r2SCAN on HSE06 geometries predicts that F on O's site next to interstitial F in monoclinic ZrO2 [P21/c] (charge +1, spin 1/2, on the O site with 3 Zr at a mean 2.09 Å, about C1 symmetry, nucleus: Zr with 6 O at 2.05 to 2.29 Å and 2 F at 2.25 to 2.30 Å, 2.29 Å from the atom with the most spin) (remark: the isotropic part is numerically unsure by about 3 MHz; the isotropic part lacks core polarization; in a test radical the isotropic part was over 25% off the all-electron value) has a ⁹¹Zr isotropic hyperfine coupling constant of 5.71 MHz.